Task: estimate the optB88-vdW result for a (100)-oriented AlGaCu surface in P4/nmm (16.3 Å film) (remark: doubtful: it includes the strain energy of another functional's geometry).
Answer: surface energy γ 1.12 J/m2

Task: estimate the DFT (r2SCAN) result for ZnCu₂Y in Pnma.
Answer: computed electronic band gap 0.00 eV

Task: estimate the MACE-MPA-0 (machine-learned potential) result for ordered Cs₀.₅Rb₀.₅S in Imm2.
Answer: compression modulus 15 GPa

Task: estimate the PET-OMAD-S (machine-learned potential) result for a neutral S-on-Se antisite (site 3 of 3) in MgZn7S5Se3 in P3m1 (48-atom cell, from the pure elements).
Answer: defect formation enthalpy ΔHf -0.34 eV

Task: estimate the DFT-PBEsol result for neutral Ti on the Ni site (13-fold site) in Al₃Ni₂Co₄Ti₃ in P4mm (48-atom cell, from the pure elements).
Answer: defect formation enthalpy ΔHf 1.12 eV

Task: estimate the DFT-PBEsol result for La2Pd4Sn3Ge in C222.
Answer: electronic density of states near the Fermi level (within about 0.4 eV) 0.572 states/eV per atom

Task: estimate the DFT (r2SCAN) result for S at the Te position (site 1 of 3) in a sheet of MoWSeTe₃ (1 in 18) (remark: doubtful).
Answer: EA 3.95 eV

Task: estimate the DFT-PBEsol result for Ag at the Ti position in MAX-phase GaTi₂N (1 in 16).
Answer: energy of substitution 3.59 eV

Q: What does GAM give for Hg substituting for Al (next to 9 Al and 3 Mo) in MoAl5 in R-3c (1 in 40)?
A: The energy of substitution is 2.17 eV.

Q: What does SOGGA11 give for a neutral Ga monovacancy (next to 5 Ga) in Ga₆PdBa in P4/mmm (32-atom cell, from the pure elements) (remark: doubtful: it includes the strain energy of another functional's geometry)?
A: The defect formation enthalpy ΔHf is 1.26 eV.

Q: What does DFT-PBEsol give for a (100)-oriented Ni₂ZrSi₂ surface in P4/nmm (3.8 Å film)?
A: The electronic density of states near the Fermi level (within about 0.2 eV) is 0.630 states/eV per atom.

Task: estimate the M08-SO result for TiZrHf₂Ba₄S₁₂ in I4mm.
Answer: computed electronic band gap 3.33 eV